DFT results

LaYAl4 in #216
functional: rev-vdW-DF2
average volume per atom: 21.5 A^3/atom